When the silicon-vacancy pair (Si_N–Vac_N) in β-Si3N4 [P63/m, no. 176] (defect charge -2, N site with CN = 3, host d(N–Si) = 1.73–1.74 Å) is calculated with r²SCAN (remark: such values missed their lab check; the frozen core may make Si's shifts 10 to 20% too large), the initial-state chemical shift of the silicon 2p binding energy for one atom 0.7 Å from the centre of the defect, referenced to the perfect lattice is -4.73 eV, the initial-state chemical shift of the silicon 2p binding energy for one atom 1.5 Å from the centre of the defect, referenced to the perfect lattice is -2.45 eV, the initial-state chemical shift of the silicon 2p binding energy for one atom 2.2 Å from the centre of the defect, referenced to the perfect lattice is -1.98 eV, the initial-state chemical shift of the silicon 2p binding energy for one atom 2.3 Å from the centre of the defect, referenced to the perfect lattice is -2.26 eV, the initial-state chemical shift of the silicon 2p binding energy for one atom 2.7 Å from the centre of the defect, referenced to the perfect lattice is -1.64 eV and the initial-state chemical shift of the silicon 2p binding energy for one atom 3.0 Å from the centre of the defect, referenced to the perfect lattice is -1.33 eV. We ran r²SCAN on the gallium-zinc pair (Ga_Si–Zn_Si) in diamond cubic Si (defect charge of -1) (remark: such values missed their lab check; one k-point can split like atoms by about 0.3 eV; the frozen core may make Si's shifts 10 to 20% too large) and found that its average change in silicon 2p binding energy from its perfect-crystal value for 2 atoms 2.9 Å from the defect center (initial-state approximation) is -0.81 eV, its initial-state Si 2p core-level binding-energy shift relative to the perfect crystal (single atom 3.0 Å from the defect center, lower value of the 2 inequivalent sites at that distance) is -0.85 eV, its initial-state Si 2p core-level binding energy shift relative to the pristine crystal, averaged over 3 atoms at 3.0 Å from the defect center (higher value of 2 inequivalent site types at that distance) is -0.44 eV, its average change in silicon 2p binding energy from its perfect-crystal value for 2 atoms 4.1 Å from the defect center (initial-state approximation) is -0.38 eV, its average change in silicon 2p binding energy from its perfect-crystal value for 3 atoms 4.8 Å from the defect center (initial-state approximation) is -0.24 eV and its average change in silicon 2p binding energy from its perfect-crystal value for 3 atoms 4.9 Å from the defect center (initial-state approximation) is -0.12 eV. When F on C's site in 4H-SiC [P63mc] (4H polytype, charge +3, on the C site with 4 Si at 1.88 to 1.90 Å) is calculated with r²SCAN (remark: such values missed their lab check; the frozen core may make Si's shifts 10 to 20% too large), the initial-state chemical shift of the silicon 2p binding energy for one atom 1.9 Å from the centre of the defect, referenced to the perfect lattice is 2.15 eV and the average change in silicon 2p binding energy from its perfect-crystal value for 3 atoms 2.3 Å from the defect center (initial-state approximation) is 2.08 eV. When C on Si's site next to Mg on Si's site in alpha-quartz SiO2 [P3221] (charge -2) is calculated with r²SCAN (remark: such values missed their lab check), the initial-state chemical shift of the silicon 2p binding energy for one atom 3.9 Å from the centre of the defect, referenced to the perfect lattice is -2.51 eV, the initial-state chemical shift of the oxygen 1s binding energy for one atom 4.2 Å from the centre of the defect, referenced to the perfect lattice is -1.19 eV and the initial-state chemical shift of the silicon 2p binding energy for one atom 4.5 Å from the centre of the defect, referenced to the perfect lattice is -2.41 eV. We ran r²SCAN on a vacant nitrogen site (Vac_N) in sinoite (Si2N2O) (defect charge of -1) (remark: such values missed their lab check; the frozen core may make Si's shifts 10 to 20% too large) and found that its initial-state chemical shift of the silicon 2p binding energy for one atom 1.2 Å from the centre of the defect, referenced to the perfect lattice is -0.90 eV, its initial-state chemical shift of the silicon 2p binding energy for one atom 1.7 Å from the centre of the defect, referenced to the perfect lattice is -1.34 eV, its initial-state chemical shift of the silicon 2p binding energy for one atom 1.8 Å from the centre of the defect, referenced to the perfect lattice is -1.67 eV, its initial-state chemical shift of the silicon 2p binding energy for one atom 3.1 Å from the centre of the defect, referenced to the perfect lattice is -0.59 eV, its initial-state chemical shift of the silicon 2p binding energy for one atom 3.3 Å from the centre of the defect, referenced to the perfect lattice is -0.89 eV and its initial-state chemical shift of the silicon 2p binding energy for one atom 3.5 Å from the centre of the defect, referenced to the perfect lattice is -0.94 eV.